DFT results

At the LAK on r2SCAN geometries level, 3C-SiC (F-43m) with N on 3.12% of the C sites (1.5×10²¹ cm⁻³) (periodic array of neutral dopants, at the undoped r2SCAN lattice, no spin-orbit coupling) (remark: not checked against measurements) shows a Fermi level above the conduction band edge (undoped host with as many electrons in jellium) of 0.631 eV.

At the ωB97X-D3(BJ) level, gaseous ZrBr⁻ (triplet, anion of: zirconium monobromide) shows a zero-point energy of 0.013 eV and a harmonic wavenumber of 217 cm-1.

According to r2SCAN, a freestanding 0.47-nm-thick (101̄0)-oriented thin film of Os (space group No. 194) (4 atomic planes, both surfaces ending in Os 0.79 Å above the adjacent plane as cut) (remark: not checked against measurements) has an excess energy over the bulk crystal (0 K) of 1.257 eV/atom and an excess energy per nominal surface area (0 K) of 3.40 J/m².

According to rev-vdW-DF2, subsurface interstitial N under the Rh(100) surface (1.7 N atoms/nm², most stable site 2.15 to 4.3 Å deep) (remark: this method missed its lab check on pure metals) has an absorption energy (N taken from gaseous NH3 minus 3/2 H2, negative if exothermic) of 2.39 eV and an energy relative to N on the surface of 2.14 eV.

According to r2SCAN-D4//ωB97X-D3(BJ), the SiCl₃⁺ + NCO + 2e⁻ channel in electron ionization of gas-phase SiCl₃(NCO) (remark: not checked against measurements) has a thermochemical threshold energy at 0 K of 12.81 eV.

According to PBEsol on HSE06 geometries, interstitial C in Si (charge -1, spin 1/2, about Cs symmetry, nucleus: Si with 1 C at 1.81 Å and 3 Si at 2.32 to 2.44 Å, 2.71 Å from the atom with the most spin) has a net spin on the atom (in its Voronoi cell) of 0.019 electrons.

According to HSE06, interstitial O in amorphous In-Ga-Zn-O with an In:Ga:Zn atomic ratio of 2:1:2 (at a site where it rests at charge 0 as a peroxide ion, with O bonded to Ga at 1.93 Å, In at 2.32 Å, In at 2.50 Å, and O bonded to Ga at 1.99 Å, Zn at 2.05 Å) (remark: a learned potential made the glass; not checked against measurements, and a related check on crystals missed; a single hole may be bound too weakly; one site in one model; includes a lasting rearrangement of the glass) has an effective correlation energy U of -0.84 eV.

At the HISS level, interstitial Ag in monoclinic HfO₂ (space group No. 14) (total spin moment of 1 μB in the 0 charge state and 0 μB in the -1 charge state) (remark: one charge is never the lowest (negative U)) shows a mass-weighted displacement ΔQ between the charge states (0/-1) of 6.06 amu^½ Å and a largest displacement of an atom between the charge states (0/-1) of 0.65 Å.

According to HSE06-D3//r2SCAN+rVV10, SiCl4 adsorbed on amorphous SiO2 with 2.1 OSiMe3 and 2.1 OH per nm² (coverage 0.69 per nm², intact) (remark: not checked against measurements; one small patch, and a learned potential made the glass) has an adsorption energy (negative if bound) of -0.56 eV.

According to vdW-DF2, MeSH adsorbed on bare RuO2(110) (associative (non-dissociative) adsorption at 0.85 nm⁻²) (remark: the same calculation in r2SCAN+rVV10 missed its lab check; at best metastable, as a reacted form is lower in r2SCAN+rVV10) has an adsorption energy (negative if bound) of -1.44 eV.

At the r2SCAN level, migration of the H interstitial in IrSi (space group No. 62) (highest-lying saddle-point configuration for hydrogen migration in the [010] direction, with 2 Ir and 1 Si beside the migrating atom) shows a shortest H-Ir distance of 1.71 Å, a shortest H-Si distance of 1.83 Å, a distance of H from the nearest ideal Ir site of 1.52 Å and a length of H's hop of 2.17 Å.

According to r2SCAN+rVV10, the reaction Ti(NMe2)3* → Ti(NMe2)2* + NMe2* (further dissociation; following Ti(NMe2)4 → Ti(NMe2)3* + NMe2*; the grafted Ti is bonded to three Ru of the surface) on bare Ru(0001) facet (1.01 nm² slab cell) has a Bader charge of the reacting Ru atom at the transition state of 0.09 e, a Bader charge of the reacting Ti atom at the transition state of 1.70 e and a Bader charge of the reacting N atom at the transition state of -1.12 e.